Calculated properties

Q: What does HSE06 give for the (110) surface of NaNb3O8 (Ibam) (ending in 2 O over O and Na2Nb2, from the bulk band edges)?
A: The ionization potential (IP) is 7.4 eV.

Task: estimate the r2SCAN+rVV10 result for a (100) slab of minyulite (KAl₂(PO₄)₂(OH)·4H₂O) (outermost layer H, subsurface O, from the bulk band edges).
Answer: ionization potential (IP) 6.7 eV

Q: What does HSE06 give for the InAsSe₃ (010) surface (Cmc2₁) (outermost layer Se, subsurface Se and As, from the bulk band edges)?
A: The ionization potential (IP) is 5.8 eV.

Q: What does r2SCAN+U give for a (10-2) slab of angelellite (Fe₄O₃(AsO₄)₂) (outermost layer O, subsurface O, from the bulk band edges)?
A: The ionization potential (IP) is 7.4 eV.